First-principles data

β-ZrF4(100), ligand transfer F* + Hhfac → hfac* + HF, which hands hfac to a top Zr atom (originally bonded to 6 F), 1.54 nm² cell by rev-vdW-DF2//r2SCAN+rVV10 (remark: not checked against measurements) => reactant adsorption energy before reaction (negative means binding) -1.01 eV, reaction energy from the separated reactants to the separated products -0.35 eV, reaction energy from the separated reactants to the adsorbed products, before desorption -0.75 eV, desorption energy (E_des) of the gas-phase product 0.40 eV